| Compound | System | Theory | Remark | Result |
|---|---|---|---|---|
| one Br atom on suspended h-BN monolayer with a four-atom hole around a removed N and its three neighbours, 6 rim dangling bonds each capped by one H | permeation TS | rev-vdW-DF2 on r²SCAN+rVV10 geometries | - | net spin moment 1 μB |
| a regular Si atom (as a self-trapping site) near the interface of SiO2 on Si3N4 | 2.4 Å into the amorphous Si3N4 from interface 1, at a site bonded to 4 N | HSE06 | one site in one model | net spin moment (charge state 0) 0.00 μB |
| near-interface Ge dangling bond backed by three Ge, GeO2 on Ge(111) | distance from interface 2 into the Ge: 0.8 Å | HSE06 | one site in one model | net spin moment (charge state +1) 0.00 μB; length of the Ge atom's shortest bond, to Ge (charge state +1) 2.409 Å; intrinsic atomic orbital (IAO) charge of the Ge atom (charge state +1) 0.30 e |
| one H2 molecule on free-standing monolayer 1H-MoS2, vacancy of one Mo plus all six S neighbours | physisorbed | rev-vdW-DF2 on r²SCAN+rVV10 geometries | the molecule can also react with the sheet | net spin moment 6 μB |
| one Cl atom on free-standing monolayer h-BN with a four-atom hole (one B and its three neighbours) | at its landing site | RPBE-D3(0) on r²SCAN+rVV10 geometries | bonds of the sheet break open | net spin moment 1 μB |
| W_Ga + F near the interface of amorphous HfO2 on amorphous InGaZnO4 | 6.1 Å from interface 1 on the amorphous InGaZnO4 side | HSE06 | one site in one model | net spin moment (charge state +2) 0.00 μB |
| a Si vacancy near the interface of nitrided SiO2 on the polar faces of 4H-SiC | 3.2 Å into the 4H-SiC from interface 1, the Si face, (0001), of 4H-SiC against nitrided SiO2, at a site bonded to 4 C | HSE06 | one site in one model | net spin moment (charge state -4) 0.00 μB; shortest distance across the vacancy, C-C (charge state -4) 3.38 Å |
| As dangling bond (backed by two Ga and one As) with O in place of the As near the interface of Al2O3 on As-terminated GaAs(001) | 1.2 Å from interface 2 on the GaAs side, bottom As-terminated GaAs(001) surface in contact with Al2O3 | HSE06 | one site in one model; the defect moves or rebonds away from this site | net spin moment (charge state +2) 0.00 μB; length of the O atom's shortest bond, to Al (charge state +2) 1.735 Å; intrinsic atomic orbital (IAO) charge of the O atom (charge state +2) -0.85 e |
| H-decorated P_Si near the interface of SiO2 on Si(001), interface model 3 | distance from interface 1 into the Si: 3.4 Å | HSE06 | one site in one model | net spin moment (charge state 0) 0.00 μB |
| Hf replacing Si near the interface of HfO2 on Si(001) | 2.7 Å into the Si from interface 2, the lower (001) face of Si against HfO2, at a site bonded to 4 Si | HSE06 | one site in one model; its depth differs with its charge | net spin moment (charge state +2) 0.00 μB; length of the Hf atom's shortest bond, to Si (charge state +2) 2.581 Å; intrinsic atomic orbital (IAO) charge of the Hf atom (charge state +2) 0.61 e |
| interstitial O near the interface of orthorhombic Hf0.5Zr0.5O2(100) on amorphous SiO2 | 0.2 Å into the orthorhombic Hf0.5Zr0.5O2 from interface 1, bonded to 1 Hf + 2 Zr at charge +1, bonded to 1 Hf + 2 Zr at charge -2 | HSE06 | one site in one model; the defect moves or rebonds away from this site | net spin moment (charge state +1) 1 μB; length of the O atom's shortest bond, to Hf (charge state +1) 2.117 Å; intrinsic atomic orbital (IAO) charge of the O atom (charge state +1) -0.82 e; largest Hirshfeld spin of one atom, on O (charge state +1) 0.62 μB |
| In on Hf's site near the interface of amorphous HfO2 on amorphous In3GaZn2O8 | 5.7 Å into the amorphous HfO2 from interface 1, at a site bonded to 6 O | HSE06 | one site in one model | net spin moment (charge state 0) 1 μB; length of the In atom's shortest bond, to O (charge state 0) 2.081 Å; intrinsic atomic orbital (IAO) charge of the In atom (charge state 0) 1.16 e; largest Hirshfeld spin of one atom, on O (charge state 0) 0.82 μB |
| one S atom on free-standing graphene with a six-carbon vacancy (one hexagon) functionalized with 6 F atoms, one per rim carbon | permeation TS | r²SCAN+rVV10 | - | net spin moment 0.00 μB |
| Ga-on-Al substitutional defect near the amorphous Al2O3/amorphous InGa3Zn2O8 heterointerface | a-Al2O3 side, 2.0 Å from interface 2, site with 4 O nearest neighbors | HSE06 | one site in one model | net spin moment (charge state +1) 1 μB; length of the Ga atom's shortest bond, to O (charge state +1) 1.812 Å; intrinsic atomic orbital (IAO) charge of the Ga atom (charge state +1) 1.17 e; largest Hirshfeld spin of one atom, on O (charge state +1) 0.67 μB |
| gallium on the arsenic site near the interface of Al2O3 on cation-terminated In0.5Ga0.5As(001) | 0.7 Å deep in In0.5Ga0.5As from its bottom cation-terminated (001) interface with Al2O3 (interface 2), site with 2 Ga and 2 In nearest neighbors | HSE06 | one site in one model; the defect moves or rebonds away from this site | net spin moment (charge state +1) 1 μB; length of the Ga atom's shortest bond, to O (charge state +1) 1.897 Å; intrinsic atomic orbital (IAO) charge of the Ga atom (charge state +1) 0.56 e; largest Hirshfeld spin of one atom, on Ga (charge state +1) 0.25 μB |
| a Ge dangling bond (backed by two Si and one Ge) with N in place of the Ge near the interface of SiO2 on relaxed Si0.25Ge0.75(001) | 1.4 Å into the Si0.25Ge0.75 from interface 1 | HSE06 | one site in one model | net spin moment (charge state -2) 0.00 μB; length of the N atom's shortest bond, to Si (charge state -2) 1.657 Å; intrinsic atomic orbital (IAO) charge of the N atom (charge state -2) -1.09 e |
| Si_Se defect in a free-standing 1T-ZrSe2 monolayer | - | HSE06 | a carrier spreads over the cell; such sites, shapes and spins missed their lab check | net spin moment (charge +1) 1 μB; distance from the Si atom to its nearest neighbour, Se (charge +1) 2.40 Å; Bader charge of the Si atom (charge +1) 0.21 e |
| C on O's site with added H near the interface of amorphous HfO2 on amorphous InGaZn4O7 | 3.7 Å into the amorphous InGaZn4O7 from interface 1 | HSE06 | one site in one model | net spin moment (charge state +3) 0.00 μB |
| interfacial N dangling bond backed by two Al and one Ga, with F added, in Si3N4 on the polar faces of Al0.25Ga0.75N | 1.0 Å deep in Al0.25Ga0.75N, interface 2, N-face (000-1) Al0.25Ga0.75N/Si3N4 | HSE06 | one site in one model | net spin moment (charge state 0) 0.00 μB; length of the F atom's shortest bond, to N (charge state 0) 1.453 Å; intrinsic atomic orbital (IAO) charge of the F atom (charge state 0) -0.23 e |
| O_i near the HfO2/GaN(0001) interface | 3.3 Å into the GaN from interface 1, the Ga face, (0001), of GaN against HfO2, bonded to 4 Ga at charge +2, bonded to 2 Ga + 1 N at charge 0 | HSE06 | one site in one model; the defect moves or rebonds away from this site | net spin moment (charge state +1) 1 μB; length of the O atom's shortest bond, to Ga (charge state +1) 1.962 Å; intrinsic atomic orbital (IAO) charge of the O atom (charge state +1) -0.71 e; largest Hirshfeld spin of one atom, on N (charge state +1) 0.55 μB |
| N-on-O substitutional defect near the amorphous SiO2/amorphous InGaZnO4 heterointerface | interface 1, depth 1.3 Å into a-InGaZnO4, CN(Ga) = 1, CN(In) = 2 | HSE06 | one site in one model | net spin moment (charge state +1) 0.00 μB; length of the N atom's shortest bond, to O (charge state +1) 1.567 Å; intrinsic atomic orbital (IAO) charge of the N atom (charge state +1) -0.58 e |
| Ga vacancy near the interface of SiO2 on the polar faces of Al0.25Ga0.75N | 3.9 Å inside Al0.25Ga0.75N from its N-polar (000-1) interface with SiO2 (interface 2), bonded to 4 N | HSE06 | one site in one model; the defect moves or rebonds away from this site | net spin moment (charge state +4) 1 μB; shortest distance across the vacancy, N-N (charge state +4) 1.26 Å; largest Hirshfeld spin of one atom, on N (charge state +4) 0.76 μB |
| V_O defect in the interface region of a-La2O3 on a-HfO2 | a-HfO2 side, 5.2 Å from interface 2, site with 3 Hf nearest neighbors | HSE06 | one site in one model | net spin moment (charge state +2) 0.00 μB; shortest distance across the vacancy, Hf-Hf (charge state +2) 3.71 Å |
| extra O atom at an interstitial site near the amorphous ZrO2/amorphous Al2O3 interface | 4.4 Å deep in a-ZrO2 from interface 2, 2 O + 1 Zr bonded in charge state +2, 3 Zr bonded in charge state -2 | HSE06 | one site in one model; the defect moves or rebonds away from this site; its depth differs with its charge | net spin moment (charge state -2) 0.00 μB; length of the O atom's shortest bond, to Zr (charge state -2) 2.033 Å; intrinsic atomic orbital (IAO) charge of the O atom (charge state -2) -0.77 e |